Computed values

At the r²SCAN level, heavily doped CdTe (F-43m) with 1.56% substitution of Te by N ([N] = 2.3×10²⁰ cm⁻³) (periodic dopants (q = 0), undoped r2SCAN+rVV10 cell) (remark: the same calculation in HSE06 missed its lab check) shows a Δm*_opt/m*_opt due to SOC (undoped host, rigid bands, same p) of 2 %.
According to r²SCAN molecular dynamics, one impact of a neutral 5 eV O atom on rearranged form of amorphous SiO2 with F (incident along the normal, on a line that passes 0.56 Å from F 1.4 Å below the top and 0.92 Å from Si 2.3 Å below the top, slab at 0 K) (remark: one trajectory, not a mean; a learned potential made the glass) has a max. O depth relative to the highest host atom (positive below, negative above) of 1.50 angstrom, a closest-approach distance r_min of the projectile to any fluorine atom of 1.24 angstrom, a closest-approach distance r_min of the projectile to any oxygen atom of 2.11 angstrom and a closest-approach distance r_min of the projectile to any silicon atom of 1.48 angstrom.
At the PBEsol on r²SCAN geometries level, osmium diffusion via vacancies in TiSi2 [#70] (substitutional on the Ti site, paired with V_Ti, lattice parameters a < b < c) (remark: not checked against measurements; activation energies built on it missed their lab check) shows an Em along [011] of 4.62 eV, an Em (3D), upper bound of 4.96 eV and an energy of the highest solute–vacancy exchange transition state above the lowest-energy solute–vacancy pair of 4.62 eV.
At the r²SCAN level, a near-interface V_Ga at HfO2/GaN(0001) (1.6 Å into the GaN from interface 2, the N face, (000-1), of GaN against HfO2, at a site bonded to 4 N, Fermi level at the VBM of GaN, against α-Ga) (remark: one site in one model; the defect moves or rebonds away from this site; includes a wider rearrangement of the stack; not converged with the cell's size; not checked against measurements) shows an E_form(q = +4) of 0.73 eV.
According to LC-ωPBE-D3(BJ)/SMD//B3LYP-D4, the aqueous cleavage of the Si-O bond of Si(CH3)F2-OSiH3 (a cluster model of a low-k organosilicate) by acid hydrolysis with H3O⁺ (3 further explicit waters, etchant at 1 mol/L, associative path) (remark: this method missed its lab check; in ωB97M-V/SMD it lies below a neighboring minimum, so is no barrier from that side; probably too high, as the hydronium must stay beside the bond) has a Gibbs free energy of the first transition state (Si-O bond formation) relative to the separated reactants at 25 °C of 88.6 kJ/mol and a relative Gibbs energy of TS3 (Si-O scission and H transfer, 25 °C, separated reactants = 0) of 85.2 kJ/mol.
At the ωB97X-D3(BJ) level, the transition state of the gas-phase addition WOCl4 + H2S → W(OH)(SH)Cl4 (singlet path) shows a bond-breaking H···S distance of 1.71 angstrom, a Mayer bond order of the breaking H–S bond of 0.45, a W-S distance (forming bond) of 2.59 angstrom, a Mayer bond index for the forming W-S bond of 0.74, a H-O distance (forming bond) of 1.17 angstrom and a Mayer bond index for the forming H-O bond of 0.49.
According to RPBE//rev-vdW-DF2, the splitting of SiClN(CH3)2* into N(CH3)2* and SiCl* on the (010) face of NiSi terminated by nickel and silicon (b the shortest axis, c the longest) (remark: not checked against measurements) has a ΔE of reaction with adsorbates at infinite separation of 0.10 eV.
According to HISS, a missing O atom near the interface of noncrystalline SiO2 with the β-Ga2O3(-201) surface (3.7 Å into the β-Ga2O3 from interface 1, at a site bonded to 3 Ga, Fermi level at the VBM of β-Ga2O3, against O2 molecules) (remark: one site in one model; not checked against measurements) has an E_form(q = 0) of 4.68 eV.
According to r²SCAN, polar orthorhombic (Pca21) HfO2 with La on 3.12% of the cation sites, Y on 3.12% of the cation sites and compensating vacancies on 1.56% of the O sites (stress-free, one quasi-random Hf30LaYO63 cell, uniform polarization reversal with the polar and spacer layers swapping roles) (remark: not checked against measurements) has an energy offset of the reversed-polarization state from the starting state, without dopant migration of 16.4 meV per formula unit and a Ps = ΔP/2 along the c axis of 46.4 μC/cm2.
According to harmonic transition-state theory on optB88-vdW//rev-vdW-DF2, the splitting of surface-bound CH3OH into surface-bound CH3O and H on the ruthenium (10-15) surface already carrying 1.8 ethylcyclopentadienyl ligands per square nanometer (1.69 nm² of surface per periodic cell) (remark: the same calculation in rev-vdW-DF2 missed its lab check on clean surfaces' barriers; any barrier to entering the layer is left out) has a log10 γ (reaction probability per gas-phase collision with the surface, no blocking by the layer, 300 °C) of -0.3.
At the r²SCAN level, Li interstitial at the (a+c)-type threading dislocation of mixed character in AlN [#186] (slip vector 1/3⟨11-23⟩, slip plane (1-100), line sense [0001], minimum-energy core found, single defect in a cell 10.0 Å long along the line) shows a shortest interatomic distance from Li in the bulk crystal (charge state +1) of 1.92 angstrom and a q_Löwdin(Li), bulk, defect charge +1 of 0.85 e.
According to HSE, a Si atom (bonded to 3 O at 1.60 to 1.64 Å and 1 N at 1.85 Å; bonded to the added N; 1.3 Å into the amorphous SiO2 from the interface) at an O vacancy with added N (charge +3; 0.6 Å into the amorphous SiO2 from the interface) in a stack of (001)-oriented monoclinic HfO2 on amorphous SiO2 (remark: one small model of the interface; includes a wider rearrangement of the stack; atoms move off their sites; the atoms were relaxed in a higher electronic state) has a Si IAO charge (ground state) of 1.72 e.
At the rev-vdW-DF2 level, the band of the Ru-C stretch of CH bonded to two C and Ru (mixed with the skeletal bend at CH bonded to two C and Ru; one mode per cell) at the reacting site after the step Ru(chd)(CO)3 → Ru(chd)(CO)2* + CO (chd = 1,3-cyclohexadiene) on β-Si3N4(0001) with NH2 and NH coverages of 6.0 and 6.0 nm⁻² (cell covering 1.5 square nanometres) (remark: such values missed their lab check in r2SCAN+rVV10; the product may have lower forms) shows a harmonic vibrational frequency of 434 cm⁻¹.
At the optB86b-vdW on r²SCAN geometries level, Rh dissolved in Ta2N [#162] (rich limits from the elemental reference phases or the onset of spontaneous vacancy formation, neglecting secondary compound phases) (remark: the same calculation in r2SCAN missed its lab check) shows an activation energy for Ta-vacancy-mediated diffusion at equilibrium under Ta-rich conditions, referenced to the most stable site of 5.43 eV and an activation energy for Ta-vacancy-mediated diffusion at equilibrium under N-rich conditions, referenced to the most stable site of 3.89 eV.
According to PBE0-D3(BJ)/SMD//B3LYP-D4, HF-mediated Ta–O bond scission in the Ta2O5 model cluster TaO(OH)2-OTaO(OH)2 in water (3 additional explicit water molecules, 1 M etchant, pathway in which the metal first binds the incoming group) (remark: this method missed its lab check; includes the metal's uptake of water; the metal may hold too few waters; forms with a further bridge, which can be much lower, were left out) has a complexation free energy at 25 °C (reactant complex minus separated reactants) of -56.0 kJ/mol, a Gibbs free energy of the first transition state (Ta-F bond formation) relative to the separated reactants at 25 °C of -32.2 kJ/mol, a Gibbs free energy of the second transition state (H transfer) relative to the separated reactants at 25 °C of -34.5 kJ/mol and a relative Gibbs energy of TS3 (Ta-O scission and H transfer, 25 °C, separated reactants = 0) of -44.2 kJ/mol.
According to HSE06 on r²SCAN geometries, a Ga atom (bonded to 5 O; 3.74 Å from the defect) at interstitial H (charge -1; as H on metal; nearest metals Zn at 1.8 Å, In at 1.9 Å, Ga at 2.9 Å, Zn at 2.9 Å and In at 3.1 Å) in amorphous indium gallium zinc oxide with an atomic ratio of In:Ga:Zn = 1:4:1 (remark: such values missed their lab check; a learned potential made the glass; usually not the lowest form at this charge) has a C_Q(⁷¹Ga) of -12.3 MHz.
According to r²SCAN, unsaturated Si bond on an Si atom bonded to one Ge, one O and one Si near the interface of HfO2/SiO2 on Si0.5Ge0.5(001) with the in-plane lattice constant of Si (0.4 Å into the Si0.5Ge0.5 from interface 4, the lower (001) face of Si0.5Ge0.5 against SiO2, total charge 0, reaction: Si-H + H′2 → Si-H′ + HH′) (remark: one path at one site in one model; the products have a lower arrangement; only H's modes are counted; the same calculation in HSE06 missed its lab check) has a ΔE_ZPE‡ (forward, H) of -0.029 eV, a forward-barrier shift from zero-point motion with deuterium of -0.020 eV, a ZPVE correction to the reverse reaction barrier with H of -0.052 eV, a ΔZPE‡_rev (D) of -0.036 eV, a change in reaction energy due to zero-point energy, for hydrogen of 0.023 eV and a difference in zero-point energy between products and reactants, with deuterium of 0.016 eV.
At the r²SCAN with a full core hole level, an O atom (neighbours Ga at 1.84 Å (which has 4 O), In at 2.07 Å (5 O), In at 2.24 Å (6 O)) in amorphous InGaO_x (In/Ga = 1/1) (defect-free, melt-quenched sample 6, broadened by 1 eV, energy scale aligned to the experimental peak of ZnO) (remark: such values missed their lab check; a learned potential made the glass) shows an O K-edge absorption threshold (taken at a cross-section of 0.25 Mb) of 531.84 eV, a centroid energy of the O K-edge absorption spectrum between 528 and 548 eV of 538.30 eV, an energy of the 1st of 4 peaks in the oxygen K-edge X-ray absorption spectrum of 533.8 eV, an O K-edge XAS peak position (peak 2 of 4) of 536.3 eV, an O K-edge XANES peak position (peak 3 of 4) of 538.7 eV and an oxygen K-edge absorption peak energy (4th of 4 peaks) of 542.9 eV.
According to GGA-PBEsol, a 2-atom Sb cluster on θ-TaN(0001), with a full layer of NH in the places of the next N (lowest flat-lying form) (remark: an idealized termination) has a shortest Sb-Sb internuclear distance in the cluster of 2.51 angstrom, a nearest-neighbor distance to a surface H atom of 2.67 angstrom, a Bader charge transfer from the cluster to the support (positive when the cluster loses electrons) of -0.14 e, a net Hirshfeld spin moment of the cluster of 0.0 μ_B and a metal–support adhesion energy of the whole cluster, with the free cluster held in its adsorbed shape (positive if bound) of 0.33 eV.
At the r²SCAN+rVV10 level, a single Au adatom at an A step (with a square microfacet) of Zr(0001) (remark: the slab's magnetism may be an artefact) shows an energy change on moving from the terrace to the foot of the step of -0.505 eV.
At the ωB97M-V/C-PCM//B3LYP-D4 level, the reaction in which ClO⁻ in water oxidizes the silicon–silicon bond of the Si model cluster Si(SiH3)(OH)2-SiH3 (concerted oxidation with 3 additional explicit waters, etchant concentration 1 mol L⁻¹) (remark: this method missed its lab check) shows a complexation free energy at 25 °C (reactant complex minus separated reactants) of 6.7 kJ/mol, a Gibbs energy of the transition state relative to the separated reactants (2 Si-O bonds form, Si-Si breaks and O-Cl breaks, 25 °C) of 37.3 kJ/mol and a G(product complex) − G(separated reactants) at 25 °C of -529.5 kJ/mol.
According to r²SCAN, an O atom (bonded to 2 In and 2 Ga; 3.19 Å from the defect) at an O vacancy (charge +2; the missing O was bonded to 2 In and 1 Ga; nearest metals In at 2.1 Å, In at 2.4 Å, Ga at 2.8 Å, Ga at 3.1 Å and Zn at 3.3 Å) in amorphous indium gallium zinc oxide with an atomic ratio of In:Ga:Zn = 2:3:1 (remark: not checked against measurements; a learned potential made the glass; includes a lasting rearrangement of the glass; without the cell's charged background, about 0.2 eV higher per unit of positive charge; with the core hole its sign may differ) has an initial-state oxygen 1s core-electron binding energy minus its mean value in the film without defects of 0.96 eV and an O 1s binding energy shift in the initial-state approximation, relative to the same atom without the defect of 0.19 eV.
According to HSE06 (partly with r²SCAN force constants) + T-matrix, a platinum atom occupying a gallium lattice site in GaN (-1 charge state with 2 unpaired e⁻) (remark: not checked against measurements; the defect's scattering is probably a little low; a charged defect's resonance can depend on the cell's size; leaves out scattering by the defect's spin or reorientation) has a lowest resonant phonon-scattering frequency, sharp or broad, from the scattering phase shifts of 1.4 THz.
According to HSE06 on r²SCAN geometries, an O atom (bonded to 3 Ga; 2.03 Å from the defect) at an O vacancy (charge 0; the missing O was bonded to 3 Ga; nearest metals Ga at 1.4 Å, Ga at 1.7 Å, Ga at 2.3 Å, Ga at 3.3 Å and Ga at 3.4 Å) in a-Ga2O3 (remark: such values missed their lab check; a learned potential made the glass; includes a lasting rearrangement of the glass) has a ¹⁷O NMR quadrupolar coupling parameter C_Q of 4.88 MHz.
According to ωB97M-V/SMD//B3LYP-D4, the aqueous cleavage of the Ta-O bond of TaO(OH)2-OTaO(OH)2 (a cluster model of Ta2O5) by HF2⁻ (1 further explicit water, etchant at 1 mol/L, a path on which the metal first binds the new group) (remark: this method missed its lab check; includes the metal's uptake of water; the metal may hold too few waters; with so few waters the separated reactants lie too high, so the etchant seems too reactive; forms with a further bridge, which can be much lower, were left out) has a complexation free energy at 25 °C (reactant complex minus separated reactants) of -15.9 kJ/mol, a Gibbs free energy of the first transition state (Ta-F bond formation) relative to the separated reactants at 25 °C of -11.4 kJ/mol, a Gibbs free energy at 25 °C of intermediate Int1 (after the metal binds a new ligand other than water, before bond cleavage) referenced to the infinitely separated reactants of -78.6 kJ/mol, a Gibbs free energy ΔG at 25 °C of the second transition state, in which the Ta–F bond forms and hydrogen is transferred, referenced to infinitely separated reactants of -59.0 kJ/mol, a relative free energy of the bond-intact second intermediate bearing a new non-aqua ligand on the metal (25 °C, sum of isolated reactants set to zero) of -130.5 kJ/mol and a free energy of the third transition state (Ta-O bond breaking) with respect to the isolated reactants at 25 °C of -69.9 kJ/mol.
At the RPBE on r²SCAN geometries level, silicon diffusion via vacancies in ScAl [#221] (Al-substitutional, in a pair with V_Al, rich limits at Δμi = 0 or zero vacancy formation energy, whichever is reached first, without other compounds) (remark: the same calculation in r2SCAN missed its lab check; the whole cell distorts, so it may depend on the cell's size; an upper bound; diffusion in real samples may be far faster) shows a Sc-rich activation energy for diffusion via equilibrium vacancies of 2.56 eV and an Al-rich activation energy for diffusion via equilibrium vacancies of 3.43 eV.
According to r²SCAN with a full core hole, an O atom (neighbours Zn at 1.83 Å (which has 3 O), Zn at 1.86 Å (4 O), Zn at 1.91 Å (4 O); 2.89 Å from the defect) at an O vacancy (charge +2; the missing O was bonded to 1 In, 1 Ga and 1 Zn; nearest metals Zn at 2.2 Å, Ga at 3.0 Å, Zn at 3.4 Å, In at 3.4 Å and Zn at 3.4 Å) in amorphous InGaZnO4 with a low mass density of 5.24 g cm⁻³ (remark: such values missed their lab check; a learned potential made the glass; the structure isn't a minimum in HSE06; includes a lasting rearrangement of the glass) has an O K-edge NEXAFS onset shift referenced to the same atom without the defect of -1.15 eV and an O K-edge absorption centroid shift relative to the same atom without the defect of 0.01 eV.
At the r²SCAN+rVV10 on r²SCAN geometries level, an additional manganese atom in the amorphous HfSiO4 matrix (mean over the most stable site of each cell) (remark: not checked against measurements; a learned potential made the glass; charge or spin leaves the guest in some cells; inside a band) shows a (3+/4+) charge transition level above the VBM of -0.39 eV.
According to HSE, H_i near the Al2O3/Al0.25Ga0.75N(0001) interface (interface 1: amorphous Al2O3 on the (0001) Ga-terminated face of Al0.25Ga0.75N, site 4.8 Å into the Al2O3, bonded to 1 O at q = +1, to 1 Al at q = -1) (remark: one site in one model) has a net spin polarization N↑ − N↓ in charge state -1 of 0.00 μ_B, a shortest bond length of the H atom, to Al, charge state -1 of 1.616 angstrom and a q_IAO(H), charge state -1 of -0.26 e.
At the r²SCAN+rVV10 level, a single Pt adatom at an A step (with a square microfacet) of Zn(0001) (remark: the adatom is metastable, as it's lower once it enters or rearranges the surface) shows a distance to the nearest Zn atom at the step's foot of 2.47 angstrom, a qB at the foot of the step of -0.84 e and an absolute value of the Hirshfeld magnetic moment at the step's foot of 0.00 μ_B.
According to TASK, H_i near the HfO2/GaAs(110) interface (5.4 Å into the amorphous HfO2 from interface 1, the upper (110) face of GaAs against HfO2, bonded to 1 O at charge +1, bonded to 2 Hf at charge -1) (remark: one site in one model; the same calculation in HSE06 missed its lab check) has a defect transition level (+1/-1) above EV of GaAs of 0.10 eV.
According to a mean-field microkinetic model on rev-vdW-DF2 (worse than guessing on published processes), thermal ALD of CoSi2 on Co/Si-terminated CoSi2(110) from Co(EtCp)2, then Si2Cl6, then H2 (doses: 10 Pa for 2 s then 100 Pa for 10 s then 100 Pa for 10 s, with 5 s purges) (remark: this model missed its lab check; growth from the precursor alone may be false; the model has no sink for the precursor's carbon, so any that stays limits growth; no growth of CoSi2, with solid C favoured; that may be false, as this functional puts deposition too far uphill) has a net number of Co atoms deposited per unit area per cycle at 400 °C of 0.081 atoms/nm² and a net number of Si atoms deposited per unit area per cycle at 400 °C of 0.16 atoms/nm².